When a (100) film of MgF2 (≈9-Å-thick layer) is calculated with DFT-PBE, the unit-cell edge length a is 3.084 angstrom, the cell parameter along the b axis is 4.684 angstrom, the average nearest-neighbor distance is 1.969 angstrom and the thickness d from the bottommost to the topmost atom is 9.039 angstrom.